We ran PBEsol on a 3-atom Sn cluster on θ-TaN(0001), with a full layer of NH in the places of the next N (lowest heaped or upright form) (remark: an idealized termination) and found that its shortest Sn-Sn distance within the cluster is 2.72 Å, its shortest distance to a surface N atom is 2.20 Å, its net Bader charge on the cluster is 0.95 e, its net Hirshfeld spin moment on the cluster is 0.0 μB and its adhesion energy against the free cluster frozen in this shape (positive if bound) is 0.98 eV.